Calculated properties

At the HSE06-D3(BJ)//r2SCAN+rVV10 level, the reaction O-H* + MoCl5 → O-MoCl4* + HCl on amorphous HfO2 with 6.7 OH per nm² (1.19 nm² cell) (remark: r2SCAN+rVV10 missed its lab check on barriers; one patch of a glass that a learned potential made; the saddle may be that of another motion) shows a transition-state energy relative to the separated reactants of -2.36 eV.